Calculated properties

- 3C-CSi, nickel-on-carbon substitution (Ni_C), with 1 × 10²⁰ cm⁻³ of charge-neutral defects: r2SCAN + T-matrix and Boltzmann transport (remark: this method missed its lab check) average rate of phonon scattering by defects at 2 THz from bond-stiffness changes alone 6.2 ns⁻¹, average rate of phonon scattering by defects at 3 THz from bond-stiffness changes alone 170 ns⁻¹, average rate of phonon scattering by defects at 4 THz from bond-stiffness changes alone 230 ns⁻¹, average rate of phonon scattering by defects at 6 THz from bond-stiffness changes alone 240 ns⁻¹, average rate of phonon scattering by defects at 8 THz from bond-stiffness changes alone 200 ns⁻¹, average rate of phonon scattering by defects at 12 THz from bond-stiffness changes alone 130 ns⁻¹